First-principles data

Calculations on the CaMn2Pb2(100) surface (I4/mmm) (4.5 Å slab) with DFT-PBE (remark: not the ground state) yield a workfunction of 3.91 eV. Calculations on a (001) thin film of TiAu2 (thickness: approx. 13 Å) with WC (remark: doubtful) yield a spin polarization near the Fermi level of 15.02 %. With PET-MAD-S 1.6+D3(BJ) (machine-learned potential), we obtain for the strontium iodide(001) surface (Pnma) (12.8 Å slab) a surface energy γ of 0.39 J/m². With DFT-PBE, we obtain for the WSiGe(010) surface (Pmmn) (8.0 Å slab) a workfunction of 4.52 eV. With DFT-PBEsol, we obtain for a nitrogen-for-carbon substitution (N_C) in zirconium carbosulfide MAX phase (P6_3/mmc) (with 25% nitrogen) a DOS within ~0.4 eV of EF of 0.285 states/eV per atom. Calculations on the ZrGeTe4(110) surface (Cmc2_1) (7.7 Å slab) with DFT-PBE yield an average distance from each atom to its closest neighbor of 2.737 Å, a film thickness t from the outermost nuclear positions of 7.535 Å and a minimum atomic pair distance r_min of 2.580 Å. With optB88-vdW, we obtain for a sheet of MoPBr (P63mc) (1 layer) (remark: doubtful: it includes the strain energy of another functional's geometry) a ΔHf of -0.23 eV atom⁻¹. With DFT (LDA), we obtain for a neutral H interstitial in MgZnO2 (R-3m) (28-atom cell, from the pure elements) (remark: doubtful: it includes the strain energy of another functional's geometry) an E_form of 2.41 eV.